DFT results

Q: What does r²SCAN give for Ca5Pd2Sb (I4/mcm)?
A: The cell volume per atom is 28 A^3/atom.

Q: What does r²SCAN give for ThCr2Si2-type Pd2SrSb2 (I4/mmm, no. 139)?
A: The cell volume per atom is 24 A^3/atom.

Q: What does PBEsol give for Ca7GeRu16O48 (Cm)?
A: The cell volume per atom is 12 A^3/atom.

Q: What does r²SCAN give for monoclinic Mg3TeSe2 (Cc, no. 9)?
A: The cell volume per atom is 29 A^3/atom.